DFT-PBEsol run on GaAlPBi (space group P-4m2, No. 115) finished: elastic stiffness c44 = 35.80 GPa, Voigt-Reuss-Hill Poisson ratio ν_VRH = 0.283, isotropic aggregate V_P = 4.210 km s⁻¹, isotropic aggregate V_S = 2.317 km s⁻¹, θ_D from elastic constants = 261.4 K
DFT-PBEsol run on In3GaB2Sb6 (space group P3m1, No. 156) finished: elastic stiffness c44 = 23.22 GPa, Voigt-Reuss-Hill Poisson ratio ν_VRH = 0.278, hardness (Vickers, empirical estimate) = 4.185 GPa, isotropic aggregate V_P = 3.933 km s⁻¹, isotropic aggregate V_S = 2.180 km s⁻¹, θ_D from elastic constants = 239.0 K
PET-OMat-S (machine-learned potential) run on CaNi2Al (space group R-3m, No. 166) finished: elastic stiffness c44 = 17.89 GPa, Voigt-Reuss-Hill Poisson ratio ν_VRH = 0.290, isotropic aggregate V_P = 4.950 km s⁻¹, isotropic aggregate V_S = 2.691 km s⁻¹, θ_D from elastic constants = 339.8 K
SevenNet-l3i5 (machine-learned potential) run on CaB2HfO6 (space group R-3c, No. 167) finished: elastic stiffness c44 = 25.87 GPa, Voigt-Reuss-Hill Poisson ratio ν_VRH = 0.322, isotropic aggregate V_P = 5.955 km s⁻¹, isotropic aggregate V_S = 3.053 km s⁻¹, θ_D from elastic constants = 449.4 K
GFN1-xTB (tight binding) run on Sn3Si2 (space group I41/amd) finished: elastic stiffness c44 = 25.96 GPa, Voigt-Reuss-Hill Poisson ratio ν_VRH = 0.356, hardness (Vickers, empirical estimate) = 3.163 GPa, isotropic aggregate V_P = 4.399 km s⁻¹, isotropic aggregate V_S = 2.082 km s⁻¹, θ_D from elastic constants = 228.8 K
DFT-PBEsol run on AuAgF6 (space group R-3, No. 148) finished: elastic stiffness c44 = 10.21 GPa
DFT-PBEsol run on Rb5NaS2Te (space group P4/mmm, No. 123) finished: elastic stiffness c44 = 2.03 GPa, maximum phonon frequency at Γ (simulation cell) = 318.4 cm-1, Voigt-Reuss-Hill Poisson ratio ν_VRH = 0.344, isotropic aggregate V_P = 2.777 km s⁻¹, isotropic aggregate V_S = 1.353 km s⁻¹, θ_D from elastic constants = 124.3 K
DFT-PBEsol run on ZrCo4Cu (space group F-43m) finished: elastic stiffness c44 = 78.26 GPa, highest spin moment of any atom = 1.156 μ_B, Voigt-Reuss-Hill Poisson ratio ν_VRH = 0.332, isotropic aggregate V_P = 5.635 km s⁻¹, isotropic aggregate V_S = 2.827 km s⁻¹, θ_D from elastic constants = 409.9 K
DFT-HSE06 run on Eu3Bi2 (space group P-3m1, No. 164) finished: elastic stiffness c44 = 19.59 GPa, highest spin moment of any atom = 7.024 μ_B, Voigt-Reuss-Hill Poisson ratio ν_VRH = 0.292, isotropic aggregate V_P = 2.537 km s⁻¹, isotropic aggregate V_S = 1.375 km s⁻¹, θ_D from elastic constants = 134.2 K
PET-MAD-S 1.6 (machine-learned potential) run on LiSnGaF6 (space group P312, No. 149) finished: elastic stiffness c44 = 34.39 GPa, Voigt-Reuss-Hill Poisson ratio ν_VRH = 0.327, isotropic aggregate V_P = 4.696 km s⁻¹, isotropic aggregate V_S = 2.383 km s⁻¹, θ_D from elastic constants = 336.5 K
PET-MAD-S 1.6 (machine-learned potential) run on Lu4SnN2S (space group P-6m2, No. 187) finished: elastic stiffness c44 = 88.44 GPa, Voigt-Reuss-Hill Poisson ratio ν_VRH = 0.219, isotropic aggregate V_P = 4.610 km s⁻¹, isotropic aggregate V_S = 2.764 km s⁻¹, θ_D from elastic constants = 349.2 K
SevenNet-0 (machine-learned potential) run on YGaO2Se (space group P4mm, No. 99) finished: elastic stiffness c44 = 19.75 GPa, Voigt-Reuss-Hill Poisson ratio ν_VRH = 0.316, isotropic aggregate V_P = 5.056 km s⁻¹, isotropic aggregate V_S = 2.624 km s⁻¹, θ_D from elastic constants = 339.0 K
PET-OMAD-S (machine-learned potential) run on NaLaLi2Cl6 (space group R3, No. 146) finished: elastic stiffness c44 = 19.27 GPa, maximum phonon frequency at Γ (simulation cell) = 287.6 cm-1, Voigt-Reuss-Hill Poisson ratio ν_VRH = 0.223, isotropic aggregate V_P = 4.232 km s⁻¹, isotropic aggregate V_S = 2.527 km s⁻¹, θ_D from elastic constants = 292.5 K
PET-OMat-S (machine-learned potential) run on Nb2TiMo2 (space group I4/mmm, No. 139) finished: elastic stiffness c44 = 29.04 GPa, Voigt-Reuss-Hill Poisson ratio ν_VRH = 0.401, isotropic aggregate V_P = 5.225 km s⁻¹, isotropic aggregate V_S = 2.124 km s⁻¹, θ_D from elastic constants = 279.0 K
DFT-PBEsol run on LiAgZnBr4 (space group I-4, No. 82) finished: elastic stiffness c44 = 7.66 GPa, maximum phonon frequency at Γ (simulation cell) = 297.9 cm-1, mixing energy relative to Ag2ZnBr4 and Li2ZnBr4 in the I-4 structure = 0.485 meV atom⁻¹, Voigt-Reuss-Hill Poisson ratio ν_VRH = 0.329, isotropic aggregate V_P = 2.307 km s⁻¹, isotropic aggregate V_S = 1.164 km s⁻¹
DFT-PBEsol run on Ca2MgNP (space group P4/mmm, No. 123) finished: elastic stiffness c44 = 63.12 GPa, Voigt-Reuss-Hill Poisson ratio ν_VRH = 0.177, isotropic aggregate V_P = 7.654 km s⁻¹, isotropic aggregate V_S = 4.795 km s⁻¹, θ_D from elastic constants = 596.2 K